DFT results

Task: estimate the SCAN+rVV10 result for Pd8Rh (I4/mmm) (+2.25% (001) biaxial strain).
Answer: DOS within ~0.2 eV of EF 2.058 states/eV per atom

Q: What does HSE06 hybrid DFT give for Pd5SeY (P4/mmm)?
A: The calculated bandgap is 0.00 eV.

Task: estimate the DFT (PBEsol) result for NiO4Rb4 (C2/m).
Answer: average volume per atom 19.6 Å3/atom

Task: estimate the PET-OMat-S (machine-learned potential) result for CoIr2V (Pmmn).
Answer: bulk modulus K 268 GPa